Computed values

When the (100) surface of Ag3In in Pmmn, No. 59 (thickness t = 7.1 Å) is calculated with DFT (LDA), the DOS near E_F (about ±0.2 eV) is 0.475 states/eV per atom.
When the (11-20) surface of Ta2MoN3 in P-6m2 (8.7 Å film) is calculated with DFT-r2SCAN, the average distance from each atom to its closest neighbor is 2.126 angstrom, the slab thickness between the outermost nuclei is 7.167 angstrom and the minimum distance between any two atoms is 2.045 angstrom.
We ran SCAN+rVV10 on the (010) surface of RbKC2 in Pnma (11.4 Å film) and found that its EA is 0.5 eV.
We ran DFT-r2SCAN on neutral nitrogen on the phosphorus site in In2Al2N3P in Pm, No. 6 (32-atom supercell, referenced to the pure elements) and found that its defect formation enthalpy ΔH_f is -2.1 eV.
When a thallium dopant on an indium site in BiInO3 in Pnma, No. 62 (12.5% Tl doping) is calculated with DFT-HSE06, the lattice constant a is 6.062 angstrom, the cell parameter along the b axis is 8.124 angstrom, the unit-cell edge length c is 5.603 angstrom, the average distance from the dopant site to its 6 nearest neighbors is 2.261 angstrom and the change in cell volume per atom is 0.933 %.
We ran DFT-r2SCAN on the (110) surface of YbPdBi in F-43m, No. 216 (thickness t = 7.0 Å) and found that its average distance from each atom to its closest neighbor is 2.826 angstrom, its slab thickness between the outermost nuclei is 4.913 angstrom and its minimum distance between any two atoms is 2.747 angstrom.
When a zirconium dopant on a neptunium site in NpIn3 in Pm-3m, No. 221 (1 out of 8) is calculated with SOGGA11 (remark: doubtful: the moment doesn't fit the electron count, so bands are partly filled on this k-mesh), the M_tot per cell is 4.455 Bohr magnetons and the largest local magnetic moment (spin contribution) is 3.952 Bohr magnetons.
We ran DFT-r2SCAN on the (100) surface of GaAl2As3 in Pmn21, No. 31 (thickness t = 4.0 Å) and found that its calculated bandgap energy is 2.2 eV.
We ran SCAN+rVV10 on KGaSe2 in C2/c and found that its CBM effective mass is 0.26 m_0.
When the (100) surface of AgCu4Al2 in I4/mmm (6.0 Å film) is calculated with DFT-r2SCAN (remark: doubtful: the cells may differ in a second way, such as a distortion that only some of them made, so their differences needn't come from the stated change), the DOS near E_F (about ±0.2 eV) is 0.292 states/eV per atom.
We ran r2SCAN+SOC on the (001) surface of LaRhGe in C2/m, No. 12 (thickness t = 10.4 Å) and found that its workfunction is 2.5 eV.
When Co2Cu2Al in I4/mmm, No. 139 is calculated with DFT-r2SCAN, the DOS near E_F (about ±0.2 eV) is 0.509 states/eV per atom, the spin polarisation of the electronic states near the Fermi level is -38.69 % and the largest local magnetic moment (spin contribution) is 1.453 Bohr magnetons.
We ran DFT-r2SCAN on the (100) surface of NbW2 in Cmmm, No. 65 (thickness t = 9.5 Å) and found that its E_surf is 3.8 J m⁻².
We ran vdW-DF-C09 on the (11-20) surface of SrAl2H2 in P-3m1, No. 164 (thickness t = 6.8 Å) and found that its DOS near E_F (about ±0.2 eV) is 0.515 states/eV per atom.
We ran DFT-HSE06 on the (010) surface of Sc6PAs5 in C2/m (17.1 Å film) and found that its DOS near E_F (about ±0.2 eV) is 0.126 states/eV per atom.
We ran r2SCAN+D3(BJ) on Al2SeSCl2 in Pm, No. 6 and found that its shear modulus (VRH average) is 14.96 GPa, its VRH Young's modulus is 37.80 GPa, its ΔE_mix vs. P3m1 AlSCl and P3m1 AlSeCl is 2.907 meV atom⁻¹ and its Hill-averaged Poisson ratio is 0.263.
We ran HISS on the (11-20) surface of MgO in P63mc, No. 186 (thickness t = 6.5 Å) (remark: doubtful: it includes the strain energy of another functional's geometry) and found that its E_surf is 1.5 J m⁻². As measured, MgO (Fm-3m) has a surface energy of 1.2 J/m² (298 K).
We ran OFR2 on Ga substituting for Al in YZn2Al2 in I4/mmm (1 in 10) (remark: doubtful: it includes the strain energy of another functional's geometry) and found that its substitutional energy is 0.0 eV.
We ran r2SCAN+rVV10 on a neutral In vacancy (site 1 of 3) in In3Ga2N5 in R3m (30-atom cell) and found that its calculated energy of the lowest unoccupied state relative to the highest occupied state is 0.138 eV.
We ran DFT-PBEsol on the (11-20) surface of CsClF6 in R-3m (8.6 Å film) and found that its E_surf is 0.1 J m⁻².
When the (11-20) surface of Nb2C in P-3m1, No. 164 (thickness t = 4.7 Å) is calculated with optB88-vdW (remark: doubtful: it includes the strain energy of another functional's geometry), the E_surf is 3.2 J m⁻².
We ran DFT-PBEsol on a zirconium dopant on a tantalum site in TaIrSi in Pnma, No. 62 (1 out of 8) and found that its substitutional energy is -0.9 eV.
We ran r2SCAN+rVV10 on a lead dopant on a hafnium site (site 2 of 2) in Hf3Ti2N5 in I4/mmm, No. 139 (1 out of 15) and found that its DOS near E_F (about ±0.4 eV) is 0.382 states/eV per atom.
When TiIrP in Pnma is calculated with DFT-HSE06, the DOS near E_F (about ±0.4 eV) is 0.193 states/eV per atom.